amorphous InGaZnO4 (a-InGaZnO4), O atom (bonded to 2 In and 2 Ga at 1.93 to 2.44 Å), quenched, defect-free, sample ID 6 by DFT (r2SCAN) (remark: such values missed their lab check; a learned potential made the glass) -> electric quadrupole coupling constant C_Q of the O-17 nucleus 3.68 MHz, electric field gradient asymmetry parameter 0.42